Computed values

At the DFT (PBEsol) level, the (0001) surface of PdNi2Sn4 (R-3m) (8.9 Å film) shows a work function of 3.97 eV.